Calculated properties

[MACE-MPA-0 (machine-learned potential)] In2Al2P3Sb (R3m): lowest optical-branch frequency at the BZ center (negative for an imaginary mode) = 39.01 1/cm
[GGA-PBEsol] TaNb2VN4 (Pmm2), +2% biaxial strain in the (001) plane: calculated E_gap = 0.0 eV
[GW (G0W0 from HSE06)] Ge2SeTe (Pmn2_1), -1.2% equibiaxial strain in (010): calculated lowest direct band-gap energy E_dir = 0.950 eV
[optB86b-vdW] CoPtAl2 (P2_1): average DOS within approximately ±0.2 eV of the Fermi level = 0.680 states/eV per atom, spin polarization near EF = -15.37 %, largest local magnetic moment (spin contribution) = 0.475 Bohr magnetons